DFT results

MoOF4* → MoF4* + O* on Mo(110) already carrying 14.3 × 10¹⁴ Al adatoms/cm², lateral cell area: 1.12 nm² by rev-vdW-DF2 (remark: this method missed its lab check on clean surfaces' barriers; the barrier may be far too high, as the path may not begin at the reactant's lowest pose; the barrier may be far too high, as the top wasn't joined to the reactant; no saddle, as the path falls straight to the products) → maximum energy along the proposed reaction path, relative to the gas-phase reactant -2.90 eV
O3* dissociation to O2* + O* on O/Ru(0001) with an initial coverage of 9.8 O atoms/nm², lateral cell area: 1.02 nm² by r2SCAN+rVV10//rev-vdW-DF2 (remark: the same calculation in rev-vdW-DF2 missed its lab check on clean surfaces' barriers; any barrier to entering the layer is left out; no saddle was found on the path) → maximum energy along the proposed reaction path, relative to the gas-phase reactant -3.03 eV
the reaction BHF2* → BF2* + H* on Ir(100) by rev-vdW-DF2 (remark: this method missed its lab check; no saddle, as the path falls straight to the products; a reactant or product has no intact minimum) → maximum energy along the proposed reaction path, relative to the gas-phase reactant -0.11 eV
WBr5* → WBr4* + Br* on W-precovered, Si-terminated tetragonal WSi2(112) (18.5 W/nm²), lateral cell area: 1.24 nm² by rev-vdW-DF2 (remark: this method missed its lab check on clean surfaces' barriers; the layer is metastable; no saddle, as the path falls straight to the products; a reactant or product has no intact minimum; further bonds break past the saddle) → maximum energy along the proposed reaction path, relative to the gas-phase reactant -9.13 eV
decomposition of adsorbed SiFI3 to adsorbed SiFI2 and adsorbed I on silicon-terminated HfSi(210) (indexed with b < c < a) by rev-vdW-DF2 (remark: this method missed its lab check; it probably has a faster way to split; no saddle, as the path falls straight to the products) → maximum energy along the proposed reaction path, relative to the gas-phase reactant -2.70 eV
surface reaction SiH3Cl* → SiH2Cl* + H* on the silicon-terminated (111) face of C54-phase TiSi2 at an initial N(CH3)2 coverage of 3.7 per nm², lateral cell area: 1.36 nm² by RPBE//rev-vdW-DF2 (remark: any barrier to entering the layer is left out; no saddle, as the path falls straight to the products) → maximum energy along the proposed reaction path, relative to the gas-phase reactant 0.99 eV
the reaction Al(CH3)3* → Al(CH3)2* + CH3* on Al-terminated Al3Ti(110) precovered with 3.6 N(CH3)2 per nm², 1.4 nm² cell by optB88-vdW//rev-vdW-DF2 (remark: the same calculation in rev-vdW-DF2 missed its lab check on clean surfaces' barriers; the layer rearranges into a higher form than its reference, and a lower one may exist; the barrier may be far too high, as the top wasn't joined to the reactant; no saddle, as the path falls straight to the products; further bonds break past the saddle) → maximum energy along the proposed reaction path, relative to the gas-phase reactant 0.37 eV
the reaction Rh(C2H4)2(acac)* → Rh(C2H4)(acac)* + C2H4* on Rh(111) precovered with 10.2 Si per nm², 1.57 nm² cell, acac: acetylacetonate by r2SCAN+rVV10//rev-vdW-DF2 (remark: the same calculation in rev-vdW-DF2 missed its lab check on clean surfaces' barriers; no saddle was found on the path; the slab's lower magnetic state isn't used; further bonds break past the saddle) → maximum energy along the proposed reaction path, relative to the gas-phase reactant -3.55 eV